DFT results

HSE06 (partly with r2SCAN force constants) + T-matrix and Boltzmann transport gives P on the O site (P$_{\mathrm{O}}$) in α-aluminum(III) oxide (neutral, 1 unpaired electron, 1e20 defects/cm³) (remark: the same calculation in r2SCAN missed its lab check; leaves out scattering by the defect's spin or reorientation) an average defect scattering rate of 2 THz phonons from the force-constant difference alone of 1.3 ns⁻¹, an average defect scattering rate of 3 THz phonons from the force-constant difference alone of 8.0 ns⁻¹, an average defect scattering rate of 4 THz phonons from the force-constant difference alone of 37 ns⁻¹, an average defect scattering rate of 6 THz phonons from the force-constant difference alone of 200 ns⁻¹, an average defect scattering rate of 8 THz phonons from the force-constant difference alone of 180 ns⁻¹ and an average defect scattering rate of 12 THz phonons from the force-constant difference alone of 190 ns⁻¹.
HSE06 ΔSCF on r2SCAN geometries gives Nb on the Sn site paired with In on the Sn site (Nb$_{\mathrm{Sn}}$–In$_{\mathrm{Sn}}$) in cassiterite (tin(IV) oxide) (charge 0, atom: O with 1 Nb at 1.91 Å, 1 Sn at 2.08 Å and 1 In at 2.25 Å, 1.9 Å from the defect) (remark: such values missed their lab check) an O 1s core-level shift (CLS) referenced to the ideal bulk crystal of 0.01 eV.
B3LYP-D4/C-PCM predicts that the third transition state in the aqueous cleavage of the Ge-O bond of Ge(OH)3-OGe(OH)3 (a cluster model of GeO2) by two HF (3 further explicit waters, etchant at 1 mol/L, its parts already together, associative path; at this point: Ge-O breaks) has an internuclear distance of the scissile Ge–O bond to the leaving group of 2.634 Å and an imaginary frequency magnitude of 58 cm^-1.
HSE gives an N vacancy near the interface of Si$_3$N$_4$ on polar GaN surfaces (3.3 Å into the GaN from interface 2, the N face, (000-1), of GaN against Si3N4, at a site bonded to 4 Ga) (remark: one site in one model; a metastable level; this method missed its lab check) a (+3/+2) charge transition level above the VBM of GaN of 0.68 eV, a conduction band minimum of GaN minus the (+3/+2) charge transition level of 2.53 eV, an E(+3/+2) − E$_V$, with E$_V$ of amorphous Si$_3$N$_4$ of 0.42 eV, a thermodynamic transition level (+3/+2), energy below the conduction band minimum of amorphous Si$_3$N$_4$ of 4.03 eV, a (+2/+1) charge transition level above the VBM of GaN of 0.63 eV and a conduction band minimum of GaN minus the (+2/+1) charge transition level of 2.58 eV.
transition-state theory on r2SCAN+rVV10 gives the reaction HfCp2Cl2 → Hf(C5H5)2Cl* + Cl* (HfCp2Cl2 = dichlorobis(cyclopentadienyl)hafnium) at a full inhibitor layer of (dimethylamino)trimethylsilane (bound by SiMe3(NMe2) → SiC5H14N* + ½ H2; 1.9 per nm²), less one molecule per cell, on clean Ru(0001) surface (1.57 nm² cell, gas at 10 Pa) (remark: not checked against measurements; from a constrained structure, not a true saddle; with estimated vibrations) an Arrhenius activation energy of the reaction from the adsorbed state at 250 °C of 0.59 eV, a lg(A/s⁻¹) for the forward reaction of the adsorbed reactant, T = 250 °C of 13.1, a log10 of the first-order rate constant for reaction of the adsorbed species, in s⁻¹, at 250 °C of 7.5, a log10 of the reverse rate constant in s⁻¹ at 250 °C of 6.2 and a log10 of the forward rate per site in s⁻¹ at 250 °C, ignoring the reverse reaction of 4.1.
PBE0-D3(BJ)/SMD//B3LYP-D4 predicts that the aqueous cleavage of the Si-H bond of Si(SiH3)3-H (a cluster model of silicon) by water (helped by F⁻) (3 further explicit waters, etchant at 1 mol/L, associative path) (remark: this method missed its lab check) has a maximum Gibbs energy rise from the reactants or any minimum to a later transition state at 25 °C of 132.9 kJ/mol and a log10 of the pseudo-first-order Eyring rate constant per bond in s⁻¹ at 25 °C and 1 mol/L etchant of -10.5.
r2SCAN-D4/SMD//B3LYP-D4 predicts that the aqueous cleavage of the Si-C bond of Si(OH)3-CH2SiH3 (a cluster model of SiC or SiCO) by acid hydrolysis with H3O⁺ (2 further explicit waters, etchant at 1 mol/L, an alternative to the lowest path found, direct path with no adduct) (remark: this method missed its lab check; probably too high, as the hydronium must stay beside the bond) has a maximum Gibbs energy rise from the reactants or any minimum to a later transition state at 25 °C of 135.8 kJ/mol.
r2SCAN+rVV10//rev-vdW-DF2 predicts that Ir(cyclo-CCH$_2$CH$_2$CHCHCH$_2$CH$_2$CH)* → Ir* + cyclo-CCH$_2$CH$_2$CHCHCH$_2$CH$_2$CH* on Ir(111) (remark: the same calculation in rev-vdW-DF2 missed its lab check; the barrier may be too low, as DFT didn't follow the whole path; a much lower path may exist; DFT didn't follow the whole path) has an intrinsic activation energy of the surface step, from the adsorbed reactant of 1.95 eV.
r²SCAN predicts that an O atom (bonded to 4 Zn; 3.00 Å from the defect) at an O vacancy (charge +2; the missing O was bonded to 4 Zn; nearest metals Zn at 2.0 Å, Zn at 2.4 Å, Zn at 2.4 Å, Zn at 2.5 Å and Zn at 3.2 Å) in a-InZnO (In:Zn = 1:5) (remark: such values missed their lab check; a learned potential made the glass; includes a lasting rearrangement of the glass; the sign means little, as η is near 1) has a ¹⁷O quadrupolar coupling constant C_Q of 2.29 MHz and a quadrupolar asymmetry parameter η$_Q$ of 0.92.
r2SCAN-D4/SMD//B3LYP-D4 with no outer waters predicts that the aqueous conversion of [Co(SO4)(H2O)5] (octahedral, quartet, ligand bound by 1 sulfuryl O) to [Co(SO4)(H2O)4] (octahedral, quartet, ligand bound by 2 sulfuryl O) (balanced by liquid water; ligand, in any protonation state: sulfate) (remark: not checked against measurements) has a ΔG°(25 °C) of 10.9 kJ/mol.
PBEsol on rescaled r2SCAN geometries gives an unsupported Ø 1.33 nm nanowire with [0001] axial orientation, made of tungsten monocarbide (WC) (space group P-6m2) (38 atoms per repeat, as W19C19, 300 K, current along the wire) (remark: not checked against measurements; partly reconstructed from the ideal cut; functionals differ widely on its moments; the k-mesh may miscount a channel) a conductance in the ballistic limit of 11.2 G₀, a ballistic conductance per unit cross-sectional area of 0.624 ×10¹⁵ S/m², a per-area ballistic conductance ratio (G/A)/(G/A)_bulk of 2.54 and a σ/σ$_{bulk}$ in the constant relaxation time approximation with τ = τ$_{bulk}$ of 1.71.
HSE06-D3(BJ)//r2SCAN+rVV10 gives the reaction SiH2(g) → SiH2* (addition to dangling bonds; the Si atom bridges the two sites) at neighbouring atoms of two dimers in one row (bare Si and bare Si) on clean Si(001) 2×1 (2.36 nm² cell) (remark: r2SCAN+rVV10 missed its lab check on barriers; a lower path may exist; a state with two lone dangling bonds may have a lower, spin-polarized form) an activation energy from the adsorbed state of 1.16 eV and a backward reaction barrier of 1.11 eV.